First-principles data

An O atom (neighbours Ga at 1.89 Å (which has 5 O), In at 2.07 Å (5 O), In at 2.24 Å (5 O)) in amorphous In-Ga-Zn oxide (In:Ga:Zn = 4:1:1) (defect-free, quenched sample 5, 1 eV broadening, energy scale calibrated to ZnO's measured peak) was studied in LAK with a full core hole on r2SCAN geometries (remark: not checked against measurements; a learned potential made the glass), where its O K-edge absorption cross section at the 1st of 3 peaks equals 0.91 Mb, its absolute height of the 2nd of 3 peaks in the oxygen K-edge absorption spectrum equals 0.67 Mb and its O K-edge XANES peak cross-section (peak 3 of 3) equals 0.44 Mb.
Within r2SCAN with half a core hole, an O atom (neighbours Ga at 1.86 Å (which has 4 O), Ga at 1.87 Å (4 O), Ga at 1.90 Å (5 O)) in amorphous gallium zinc oxide with an atomic Ga:Zn ratio of 2:1 (sample 6, generated by quenching, no defect introduced, smeared by 1 eV, energy axis anchored to the peak position measured for ZnO) (remark: not checked against measurements; a learned potential made the glass) is found to have an O K-edge absorption cross section at the 1st of 3 peaks of 1.14 Mb, an absolute height of the 2nd of 3 peaks in the oxygen K-edge absorption spectrum of 1.11 Mb and an O K-edge XANES peak cross-section (peak 3 of 3) of 1.03 Mb.
An O atom (neighbours Ga at 1.84 Å (which has 4 O), Zn at 1.89 Å (4 O), Zn at 2.07 Å (4 O)) in amorphous gallium zinc oxide with an atomic Ga:Zn ratio of 1:1 (sample 7, generated by quenching, no defect introduced, smeared by 1 eV, energy axis anchored to the peak position measured for ZnO) was studied in r2SCAN with half a core hole (remark: not checked against measurements; a learned potential made the glass), where its O K-edge absorption cross section at the 1st of 4 peaks equals 1.13 Mb, its absolute height of the 2nd of 4 peaks in the oxygen K-edge absorption spectrum equals 0.99 Mb, its O K-edge XANES peak cross-section (peak 3 of 4) equals 0.85 Mb and its O K-edge XAS peak cross-section (peak 4 of 4) equals 0.48 Mb.
Within r2SCAN with half a core hole, an O atom (neighbours Ga at 1.83 Å (which has 4 O), Zn at 1.93 Å (4 O), Zn at 1.93 Å (4 O)) in amorphous mixed oxide of indium, gallium and zinc in the atomic proportions 1:3:6 (sample 7, generated by quenching, no defect introduced, smeared by 1 eV, energy axis anchored to the peak position measured for ZnO) (remark: not checked against measurements; a learned potential made the glass) is found to have an O K-edge absorption cross section at the 1st of 2 peaks of 0.78 Mb and an absolute height of the 2nd of 2 peaks in the oxygen K-edge absorption spectrum of 1.36 Mb.
An O atom (neighbours Zn at 1.85 Å (which has 4 O), Zn at 1.88 Å (4 O), Zn at 1.89 Å (4 O)) in amorphous gallium zinc oxide with an atomic Ga:Zn ratio of 1:2 (sample 7, generated by quenching, no defect introduced, smeared by 1 eV, energy axis anchored to the peak position measured for ZnO) was studied in LAK with a full core hole on r2SCAN geometries (remark: not checked against measurements; a learned potential made the glass), where its O K-edge absorption cross section at the 1st of 4 peaks equals 0.77 Mb, its absolute height of the 2nd of 4 peaks in the oxygen K-edge absorption spectrum equals 0.86 Mb, its O K-edge XANES peak cross-section (peak 3 of 4) equals 0.43 Mb and its O K-edge XAS peak cross-section (peak 4 of 4) equals 0.47 Mb.
Within r2SCAN with a full core hole, an O atom (neighbours Ga at 1.80 Å (which has 4 O), Ga at 1.85 Å (5 O), Ga at 1.88 Å (5 O)) in amorphous Ga-Zn oxide (Ga:Zn = 5:1) (defect-free, quenched sample 4, 1 eV broadening, energy scale calibrated to ZnO's measured peak) (remark: not checked against measurements; a learned potential made the glass) is found to have an O K-edge absorption cross section at the 1st of 3 peaks of 0.83 Mb, an absolute height of the 2nd of 3 peaks in the oxygen K-edge absorption spectrum of 0.99 Mb and an O K-edge XANES peak cross-section (peak 3 of 3) of 0.80 Mb.
Within LAK with a full core hole on r2SCAN geometries, an O atom (neighbours Ga at 1.86 Å (which has 4 O), Ga at 1.87 Å (4 O), In at 2.20 Å (6 O)) in amorphous mixed oxide of indium, gallium and zinc in the atomic proportions 2:3:1 (sample 6, generated by quenching, no defect introduced, smeared by 1 eV, energy axis anchored to the peak position measured for ZnO) (remark: not checked against measurements; a learned potential made the glass) is found to have a cross-section at the top of the only O K-edge NEXAFS peak of 1.21 Mb.
An O atom (neighbours Ga at 1.88 Å (which has 4 O), Ga at 1.98 Å (4 O), In at 2.04 Å (5 O)) in amorphous InGaZnO4 of low density (5.53 g/cm³) (defect-free, quenched sample 6, 1 eV broadening, energy scale calibrated to ZnO's measured peak) was studied in LAK with a full core hole on r2SCAN geometries (remark: not checked against measurements; a learned potential made the glass), where its O K-edge absorption cross section at the 1st of 3 peaks equals 1.05 Mb, its absolute height of the 2nd of 3 peaks in the oxygen K-edge absorption spectrum equals 0.79 Mb and its O K-edge XANES peak cross-section (peak 3 of 3) equals 0.43 Mb.
An O atom (neighbours Ga at 1.88 Å (which has 4 O), In at 2.05 Å (4 O), In at 2.13 Å (5 O)) in amorphous In-Ga oxide (In:Ga = 1:1) (defect-free, quenched sample 7, 1 eV broadening, energy scale calibrated to ZnO's measured peak) was studied in LAK with a full core hole on r2SCAN geometries (remark: not checked against measurements; a learned potential made the glass), where its O K-edge absorption cross section at the 1st of 2 peaks equals 1.26 Mb and its absolute height of the 2nd of 2 peaks in the oxygen K-edge absorption spectrum equals 0.74 Mb.
Within r2SCAN with half a core hole, an O atom (neighbours Ga at 1.81 Å (which has 4 O), Ga at 1.95 Å (5 O), In at 2.22 Å (6 O); 2.66 Å from the defect) at an O vacancy (charge 0; the missing O was bonded to 1 In and 3 Ga; nearest metals Ga at 1.6 Å, Ga at 1.7 Å, Ga at 2.3 Å, In at 2.7 Å and Ga at 3.2 Å) in amorphous indium gallium oxide with an atomic In:Ga ratio of 1:2 (broadened by 1 eV, energy scale aligned to the experimental peak of ZnO) (remark: not checked against measurements; a learned potential made the glass) is found to have an O K-edge absorption cross section at the 1st of 4 peaks of 0.88 Mb, an absolute height of the 2nd of 4 peaks in the oxygen K-edge absorption spectrum of 1.05 Mb, an O K-edge XANES peak cross-section (peak 3 of 4) of 0.89 Mb and an O K-edge XAS peak cross-section (peak 4 of 4) of 0.48 Mb.
Within LAK with a full core hole on r2SCAN geometries, an O atom (neighbours Zn at 1.96 Å (which has 3 O), Zn at 2.00 Å (4 O), In at 2.16 Å (5 O), In at 2.20 Å (4 O); 2.58 Å from the defect) at an O vacancy (charge 0; the missing O was bonded to 2 In and 1 Zn; nearest metals In at 1.8 Å, Zn at 2.0 Å, In at 2.1 Å, In at 3.5 Å and Ga at 3.5 Å) in amorphous In-Ga-Zn oxide (In:Ga:Zn = 4:2:3) (1 eV broadening, energy scale calibrated to ZnO's measured peak) (remark: not checked against measurements; a learned potential made the glass) is found to have an O K-edge absorption cross section at the 1st of 3 peaks of 0.77 Mb, an absolute height of the 2nd of 3 peaks in the oxygen K-edge absorption spectrum of 0.85 Mb and an O K-edge XANES peak cross-section (peak 3 of 3) of 0.49 Mb.
Within r2SCAN with half a core hole, an O atom (neighbours Ga at 1.92 Å (which has 3 O), In at 2.13 Å (6 O), In at 2.16 Å (5 O); 3.0 Å from the defect) at an O vacancy (charge 0; the missing O was bonded to 3 In and 1 Ga; nearest metals Ga at 1.4 Å, In at 1.8 Å, In at 2.3 Å, In at 2.9 Å and Ga at 3.7 Å) in amorphous mixed oxide of indium, gallium and zinc in the atomic proportions 3:2:1 (broadened by 1 eV, energy scale aligned to the experimental peak of ZnO) (remark: not checked against measurements; a learned potential made the glass; the structure isn't a minimum in HSE06) is found to have an O K-edge absorption cross section at the 1st of 3 peaks of 1.07 Mb, an absolute height of the 2nd of 3 peaks in the oxygen K-edge absorption spectrum of 0.89 Mb and an O K-edge XANES peak cross-section (peak 3 of 3) of 0.85 Mb.
An O atom (neighbours Zn at 1.95 Å (which has 4 O), Zn at 1.96 Å (4 O), Zn at 1.96 Å (4 O), Zn at 1.99 Å (4 O)) in amorphous indium zinc oxide with an atomic In:Zn ratio of 1:5 (quenched structure 1 without defects, reorganized into a lower-energy form, spectrum broadened by 1 eV, energy scale aligned using the measured ZnO peak) was studied in r2SCAN with a full core hole (remark: not checked against measurements; a learned potential made the glass), where its O K-edge absorption cross section at the 1st of 2 peaks equals 1.12 Mb and its absolute height of the 2nd of 2 peaks in the oxygen K-edge absorption spectrum equals 0.46 Mb.
Within LAK with a full core hole on r2SCAN geometries, an O atom (neighbours In at 2.10 Å (which has 5 O), In at 2.12 Å (5 O), In at 2.18 Å (6 O), In at 2.54 Å (6 O)) in amorphous indium zinc oxide with an atomic In:Zn ratio of 5:1 (sample 4, generated by quenching, no defect introduced, smeared by 1 eV, energy axis anchored to the peak position measured for ZnO) (remark: not checked against measurements; a learned potential made the glass) is found to have an O K-edge absorption cross section at the 1st of 3 peaks of 1.10 Mb, an absolute height of the 2nd of 3 peaks in the oxygen K-edge absorption spectrum of 0.65 Mb and an O K-edge XANES peak cross-section (peak 3 of 3) of 0.66 Mb.
An O atom (neighbours Zn at 2.02 Å (which has 4 O), In at 2.20 Å (6 O), In at 2.20 Å (5 O), In at 2.34 Å (6 O)) in amorphous In-Zn oxide (In:Zn = 2:1) (defect-free, quenched sample 6, 1 eV broadening, energy scale calibrated to ZnO's measured peak) was studied in LAK with a full core hole on r2SCAN geometries (remark: not checked against measurements; a learned potential made the glass), where its O K-edge absorption cross section at the 1st of 3 peaks equals 1.09 Mb, its absolute height of the 2nd of 3 peaks in the oxygen K-edge absorption spectrum equals 0.82 Mb and its O K-edge XANES peak cross-section (peak 3 of 3) equals 0.67 Mb.
An O atom (neighbours Zn at 1.92 Å (which has 4 O), In at 2.03 Å (5 O), In at 2.08 Å (6 O)) in amorphous In-Zn oxide (In:Zn = 1:2) (defect-free, quenched sample 2, 1 eV broadening, energy scale calibrated to ZnO's measured peak) was studied in r2SCAN with a full core hole (remark: not checked against measurements; a learned potential made the glass), where its O K-edge absorption cross section at the 1st of 2 peaks equals 0.82 Mb and its absolute height of the 2nd of 2 peaks in the oxygen K-edge absorption spectrum equals 0.77 Mb.